{"compound": "zinc-blende mercuric selenide", "space_group": "No. 216", "system": "substitutional lithium on the mercury site (Li_Hg), 1 in 16", "method": "HSE06", "calculated gap between filled and empty levels [eV]": 0.000}
{"compound": "In2Al2PAs3", "space_group": "No. 38", "system": "neutral aluminum antisite on the phosphorus site (Al_P), 32-atom cell, from the pure elements", "method": "optB86b-vdW", "remark": "doubtful: it includes the strain energy of another functional's geometry", "formation energy [eV]": 2.80}
{"compound": "MgB2C2", "space_group": "No. 58", "system": "neutral vacancy on the magnesium sublattice (V_Mg), 60-atom cell, from the pure elements", "method": "PBEsol", "formation energy [eV]": 2.75}
{"compound": "Sr4ZnIn", "space_group": "No. 123", "system": "neutral boron interstitial defect (B_i), 24-atom cell", "method": "r2SCAN-L", "density of states within about 0.4 eV of the Fermi level [states/eV per atom]": 0.805}